* MnCr₂TiO₆ (space group R3): r2SCAN+U density-of-states mass of conduction electrons 12 m0, CB effective density of states at 300 K 1e+21 per cm³, separation between the lowest conduction band and the next one of the same spin 0.00 eV, energy offset to the CBM of the other spin channel 0.02 eV, hole effective mass 3.9 m0, DOS effective mass m*_DOS (holes) 5.5 m0